BaSrGe2O6 (P4/mmm)
functional: GGA-PBEsol
average volume per atom: 11.5 A^3/atom

Si3Ge2Sn (P3m1), -1.2% biaxial strain in the (10-10) plane
functional: SevenNet-0 (machine-learned potential)
average volume per atom: 23.2 A^3/atom